Task: estimate the ωB97X-D3(BJ) result for gaseous IrCl3(NH2)⁻ (triplet, anion of: amidotrichloroiridium) (remark: a ground state's spin is unsure).
Answer: Ir partial atomic charge (Hirshfeld) 0.16 e, Hirshfeld q_min(Cl) -0.40 e, Hirshfeld charge of the most positive chlorine atom -0.32 e, q_Hirshfeld(NH2 ligand) -0.13 e, Hirshfeld ρ_s(Ir) 1.43 and minimum Cl atomic spin population (Hirshfeld) 0.07

Q: What does ωB97X-D3(BJ) give for gaseous IrH(PF3)4⁺ (doublet, cation of: hydridotetrakis(trifluorophosphine)iridium)?
A: The Ir partial atomic charge (Hirshfeld) is -0.10 e, the H partial atomic charge (Hirshfeld) is -0.01 e, the least positive Hirshfeld charge on one trifluorophosphine ligand is 0.25 e, the most positive Hirshfeld charge on one trifluorophosphine ligand is 0.29 e, the Hirshfeld ρ_s(Ir) is 0.61 and the Hirshfeld ρ_s(H) is 0.01.

Task: estimate the ωB97X-D3(BJ) result for gaseous IrF(NH2)⁻ (triplet, anion of: amidofluoroiridium).
Answer: Ir partial atomic charge (Hirshfeld) -0.30 e, F partial atomic charge (Hirshfeld) -0.39 e, q_Hirshfeld(NH2 ligand) -0.31 e, Hirshfeld ρ_s(Ir) 1.73, Hirshfeld ρ_s(F) 0.11 and amido ligand spin population (Hirshfeld) 0.16

Q: What does ωB97X-D3(BJ) give for gaseous IrClBr (name: bromochloroiridium)?
A: The Ir partial atomic charge (Hirshfeld) is 0.24 e, the Cl partial atomic charge (Hirshfeld) is -0.14 e, the Br partial atomic charge (Hirshfeld) is -0.10 e, the Hirshfeld ρ_s(Ir) is 2.38, the Hirshfeld ρ_s(Cl) is 0.29 and the Hirshfeld ρ_s(Br) is 0.32.

Task: estimate the ωB97X-D3(BJ) result for gaseous Ir(O2CH)3 (name: tris(formato)iridium).
Answer: Ir partial atomic charge (Hirshfeld) 0.39 e and Hirshfeld charge on each formato ligand -0.13 e

Task: estimate the ωB97X-D3(BJ) result for gaseous Ir(MeCp)2⁻ (singlet, anion of: bis(methylcyclopentadienyl)iridium).
Answer: Ir partial atomic charge (Hirshfeld) 0.09 e, least positive Hirshfeld charge on one methylcyclopentadienyl ligand -0.66 e and most positive Hirshfeld charge on one methylcyclopentadienyl ligand -0.43 e

Task: estimate the ωB97X-D3(BJ) result for gaseous IrMeCl (name: chloro(methyl)iridium) (remark: a ground state's spin is unsure).
Answer: Ir partial atomic charge (Hirshfeld) 0.20 e, Hirshfeld fragment charge of the CH3 ligand -0.01 e, Cl partial atomic charge (Hirshfeld) -0.20 e, Hirshfeld ρ_s(Ir) 0.99, Hirshfeld spin population ρ_s(CH₃) 0.00 and Hirshfeld ρ_s(Cl) 0.01

Q: What does ωB97X-D3(BJ) give for gaseous Ir(CO)4⁻ (singlet, anion of: tetracarbonyliridium)?
A: The Ir partial atomic charge (Hirshfeld) is -0.15 e and the Hirshfeld charge on each CO ligand is -0.21 e.

Q: What does ωB97X-D3(BJ) give for gaseous IrCl2(OH)⁻ (doublet, anion of: dichloro(hydroxo)iridium)?
A: The Ir partial atomic charge (Hirshfeld) is 0.02 e, the Hirshfeld q_min(Cl) is -0.40 e, the Hirshfeld charge of the most positive chlorine atom is -0.33 e, the hydroxo ligand Hirshfeld charge q(OH) is -0.29 e, the Hirshfeld ρ_s(Ir) is 0.81 and the minimum Cl atomic spin population (Hirshfeld) is -0.01.

Q: What does ωB97X-D3(BJ) give for gaseous Ir(OMe)2⁺ (singlet, cation of: dimethoxoiridium)?
A: The Ir partial atomic charge (Hirshfeld) is 0.46 e and the Hirshfeld charge summed over the atoms of a single methoxo ligand is 0.27 e.

Q: What does ωB97X-D3(BJ) give for gaseous Ir(N2) (name: (dinitrogen)iridium)?
A: The Ir partial atomic charge (Hirshfeld) is 0.01 e, the Hirshfeld charge on the dinitrogen ligand is -0.01 e, the Hirshfeld ρ_s(Ir) is 1.03 and the Hirshfeld spin population on the dinitrogen ligand is -0.03.

Task: estimate the ωB97X-D3(BJ) result for gaseous Ir(iPr-amd)(CO)⁻ (doublet, anion of: carbonyl(N,N'-diisopropylacetamidinato)iridium).
Answer: Ir partial atomic charge (Hirshfeld) -0.18 e, Hirshfeld charge on the N,N'-diisopropylacetamidinato ligand -0.44 e, Hirshfeld charge on the CO ligand -0.38 e, Hirshfeld ρ_s(Ir) 0.83, Hirshfeld spin population on the N,N'-diisopropylacetamidinato ligand 0.11 and Hirshfeld fragment spin population ρ_spin of the carbonyl ligand 0.05